Calculated properties

At the HSE06 level, BaSr2Cu2Sc2O5Te2 (space group I4/mmm) shows a theoretical least direct gap of 2.75 eV and a theoretical band gap with spin-orbit coupling of 2.53 eV.
According to HSE06, Cs4MgSe3 (space group P-1) has a theoretical least direct gap of 3.13 eV and a theoretical band gap with spin-orbit coupling of 3.00 eV.
Measurements on SnSe2 (CdI2 type, P-3m1) find a smallest direct gap of 1.97 eV (single crystal, 77 K, allowed direct transitions, optical absorption edge). At the HSE06 level, SnSe2 (space group Fd-3m) shows a theoretical least direct gap of 1.17 eV.
According to HSE06, triclinic SnGaCuSeS3 (space group P1) has a theoretical least direct gap of 2.02 eV, a theoretical band gap with spin-orbit coupling of 2.00 eV, a density of 4.38 g/cm³ and an energy above competing phases of 35 meV/atom.
According to r²SCAN+rVV10, triclinic TiAlRbO4 (space group P-1) has a theoretical least direct gap of 3.92 eV.
According to r²SCAN, orthorhombic Sc2YO4 (space group Pnma) has a theoretical least direct gap of 0.51 eV.
According to HSE06, KTiO(OH)3 (space group R3) has a theoretical least direct gap of 6.41 eV, a density of 2.04 g/cm³ and an energy above competing phases of 51 meV/atom.
At the HSE06 level, monoclinic Hf4As8O27 (space group P21) shows a theoretical least direct gap of 4.62 eV and a theoretical band gap with spin-orbit coupling of 4.59 eV.